| compound | symmetry | system | method | density of states N(E) averaged over approximately EF ± 0.4 eV [states/eV per atom] |
|---|---|---|---|---|
| Lu5Sn3O | #69 | - | DFT (PBEsol) | 0.582 |
| Hf6TiN7 | #166 | O_N defect (site 2 of 4), 14.3% O | DFT (PBEsol) | 0.337 |